DFT results

compound, space group, case, functional, remark, result
In4Al3Sb6As, R3m, -, HSE06, doubtful: the gap is so narrow that the bands may be inverted, m_h* (harmonic average over directions) 0.125 m_e
trigonal In2GaN3, P-3m1, in the Sc2GaN3 lattice, PBEsol, doubtful, m_h* (harmonic average over directions) 0.582 m_e
Rh4As4SeS3, R3, -, PBEsol, -, m_h* (harmonic average over directions) 0.392 m_e; shear modulus (VRH average) 96.98 GPa; modulus of elasticity (Hill average) 242.6 GPa; Γ-point frequency of the computational cell's topmost phonon branch 366.5 cm-1; mixing energy relative to RhAsS and RhAsSe in the P213 structure 9.662 meV per atom; Poisson's ratio (Hill) 0.251
tetragonal Na2GaAlO4, I-4, -, r²SCAN, -, m_h* (harmonic average over directions) 2.852 m_e
tetragonal B5N4P, I-4, -, r²SCAN, -, m_h* (harmonic average over directions) 0.543 m_e
TaRuBi, F-43m, -, PBEsol, -, m_h* (harmonic average over directions) 0.651 m_e; shear modulus (VRH average) 57.73 GPa; modulus of elasticity (Hill average) 155.9 GPa; C11 262.7 GPa; C12 129.1 GPa
rhombohedral K3RbBeP2, R3m, -, LDA, doubtful, m_h* (harmonic average over directions) 2.325 m_e
cristobalite-like GeSe2, I-42d, -, PBEsol, -, m_h* (harmonic average over directions) 0.387 m_e
monoclinic Ca2HfZrO6, C2/m, -, r²SCAN, -, m_h* (harmonic average over directions) 0.963 m_e; Γ-point frequency of the computational cell's topmost phonon branch 731.0 cm-1; mixing energy relative to CaZrO3 and CaHfO3 in the Cmcm structure 0.330 meV per atom
tetragonal Ag2BiGaSe4, I-4, -, vdW-DF3-opt2, -, m_h* (harmonic average over directions) 0.601 m_e
tetragonal Li2RaSiS4, I-42m, -, r²SCAN, -, m_h* (harmonic average over directions) 1.099 m_e
wurtz-stannite ZnAg2SiS4, -, -, MGGAC, -, m_h* (harmonic average over directions) 1.139 m_e